Computed values

Q: What does r2SCAN give for a neutral Ru-on-Nb antisite in TiNbRu4Al2 (R-3m) (32-atom cell) (remark: doubtful)?
A: The average DOS within approximately ±0.4 eV of the Fermi level is 0.547 states/eV per atom.

Q: What does PBEsol give for a (001)-oriented bcc molybdenum surface (7.9 Å thick)?
A: The average DOS within approximately ±0.2 eV of the Fermi level is 1.381 states/eV per atom.

Task: estimate the r²SCAN+rVV10 result for a neutral vacancy on the Ga sublattice (VGa) (4-fold site) in inverse spinel magnesium gallium oxide (Imma) (28-atom supercell, referenced to the pure elements) (remark: doubtful: it includes the strain energy of another functional's geometry).
Answer: ΔEf 10.5 eV

Task: estimate the SCAN result for ordered W₀.₅Mo₀.₅Co₃ (P-6m2).
Answer: average DOS within approximately ±0.4 eV of the Fermi level 0.652 states/eV per atom, spin polarization near EF 5.00 % and highest spin magnetic moment among all atomic sites 0.859 μ_B

Q: What does r²SCAN+D4 give for a neutral Al-on-In antisite in InAlN2 (Pmn21) (32-atom cell, from the pure elements) (remark: doubtful: it includes the strain energy of another functional's geometry)?
A: The ΔEf is -2.7 eV.

Task: estimate the RPBE result for a neutral vacancy on the O sublattice (VO) (next to 1 Ge and 2 Si) in ordered Sn₀.₂₅Ge₀.₂₅Si₀.₅O₂ (Cmmm) (24-atom supercell, referenced to the pure elements).
Answer: ΔEf 3.6 eV

Task: estimate the PBE result for a neutral Te vacancy in a sheet of HfSTe (under +2% of biaxial strain in its plane, 36-atom cell).
Answer: calculated largest energy gap near the Fermi level 0.590 eV and calculated ε(lowest unoccupied) − ε(highest occupied) 0.000 eV

Q: What does PET-OMAD-S (machine-learned potential) give for the (11-20) surface of InGaAlAs3 (P3m1) (4.1 Å film)?
A: The specific surface energy is 0.5 J m⁻².